First-principles data

## monoclinic HfO2 in P21/c, interstitial H next to interstitial O, net spin 1 μB at charge -2 and 0 μB at charge -3, in a metastable form at charge -2
DFT-HSE06 results
remark: one charge is never the lowest (negative U); the pair isn't bound at some charges
transition level above valence band (-2/-3): 2.83 eV
transition level below conduction band (-2/-3): 2.89 eV

## α-Al$_{2}$O$_{3}$ in R-3c, rhombohedral, As$_{O}$ defect, spin magnetic moments of 1 and 0 μB in charge states +2 and +1, respectively
DD-r²SCAN results
remark: one charge is never the lowest (negative U)
transition level above valence band (+2/+1): 4.07 eV
transition level below conduction band (+2/+1): 6.08 eV

## cobalt interstitial in amorphous GeS$_{2}$, averaged over the lowest-energy site in each cell
HSE06 on r²SCAN geometries results
remark: not checked against measurements; a learned potential made the glass; the guest binds to a flaw of the glass in some cells; charge or spin leaves the guest in some cells
transition level above valence band (+2/+1): 0.16 eV
transition level above valence band (+1/0): 0.44 eV

## MgO in Fm-3m, N on O's site, net spin 1 μB at charge 0 and 0 μB at charge -1
DFT-r2SCAN results
remark: this method missed its lab check
transition level above valence band (0/-1): 1.77 eV
transition level below conduction band (0/-1): 3.93 eV

## BiSbTe$_{3}$ in P2/m, monoclinic, Si$_{i}$ defect, atomically ordered alloy
r²SCAN+rVV10 with HSE06 band edges results
remark: an unsure finite-size correction; a lower state may be missing; spin-orbit coupling matters here, and is left out; this method missed its lab check
transition level above valence band (+4/+2): 0.35 eV
transition level below conduction band (+4/+2): 0.26 eV

## ordered Hf$_{0.5}$Zr$_{0.5}$O$_{2}$ in Pc, monoclinic, V$_{O}$–V$_{O}$ pair, O site with Hf×2, Zr×2 at ⟨d⟩ = 2.19 Å plus O site with Hf×2, Zr×2 at ⟨d⟩ = 2.19 Å, spin moment 1 μB at q = +1, 0 μB at q = 0, metastable configuration for q = +1
DFT-HSE06 results
transition level above valence band (+1/0): 3.88 eV
transition level below conduction band (+1/0): 1.74 eV

## β-Ga$_{2}$O$_{3}$, Fe$_{Ga}$–Hf$_{Ga}$ pair, lowest-energy structure taken separately for each charge
DFT-HSE06 results
remark: not checked against measurements
transition level above valence band (+1/0): 3.19 eV
pressure coefficient of the transition level's height above the valence band (+1/0): 18 meV/GPa
pressure coefficient of the transition level's depth below the conduction band (+1/0): 29 meV/GPa

## MgZnSe2 in P-4m2, Pt on Zn's site, an ordered alloy
r²SCAN+rVV10 with HSE06 band edges results
remark: spin-orbit coupling matters here, and is left out; less sure for a partly filled d or f shell; the host's gap may be too narrow
transition level above valence band (+1/0): 0.80 eV
transition level below conduction band (+1/0): 2.14 eV
transition level above valence band (0/-1): 1.79 eV
transition level below conduction band (0/-1): 1.15 eV
transition level above valence band (-1/-2): 2.43 eV
transition level below conduction band (-1/-2): 0.51 eV

## diamond-cubic Ge in Fd-3m, cubic, N$_{Ge}$–Sn$_{Ge}$ pair, lowest-energy structure taken separately for each charge
DFT-r2SCAN results
transition level above valence band (+1/0): 0.03 eV
pressure coefficient of the transition level's height above the valence band (+1/0): 12 meV/GPa
pressure coefficient of the transition level's depth below the conduction band (+1/0): 34 meV/GPa

## baddeleyite (ZrO$_{2}$), Au$_{Zr}$ defect, spin magnetic moments of 0 and 1 μB in charge states +1 and 0, respectively
DD-r²SCAN results
remark: one charge is never the lowest (negative U)
transition level above valence band (+1/0): 1.82 eV
transition level below conduction band (+1/0): 4.19 eV

## hexagonal La$_{2}$O$_{3}$ in P-3m1, trigonal, N$_{O}$ defect, μ$_{tot}$(q = +7) = 0 μB, μ$_{tot}$(q = +6) = 1 μB, q = +6 in a metastable atomic configuration
DFT-HSE06 results
remark: it has rearranged away from the named sites; one charge is never the lowest (negative U); an unsure charge correction
transition level above valence band (+7/+6): 3.70 eV
transition level below conduction band (+7/+6): 1.54 eV

## Ta dissolved interstitially in low-k organosilicate glass (SiCOH) with two CH3 groups for every three Si, averaged over the lowest-energy site in each cell
HSE06 on r²SCAN geometries results
remark: not checked against measurements; the glass is a bond-switching model
transition level above valence band (+2/+1): 2.31 eV
transition level above valence band (+1/0): 4.02 eV